Calculated properties

1. La5Ag4Al (P4/mmm): PET-OMAD-S (machine-learned potential) (remark: without LO-TO splitting) highest optical phonon frequency at Γ 214 1/cm
2. Cl8 K1 Na1 Tl2 (No. 82), uniaxial strain ∥ [100]: -3%: GLLB-SC conduction-band effective mass 0.69 mₑ
3. Mg2 O8 Sn3 (No. 12), constrained to the Mg2Ru3O8 lattice: r2SCAN mean nearest-neighbor separation 2.004 Å, ⟨d_NN⟩ (Sn site, 6-fold coordination) 2.021 Å
4. Al1 Ga3 N1 Sb3 (No. 160): PET-MAD-S 1.6 (machine-learned potential) E_f 0.05 eV per atom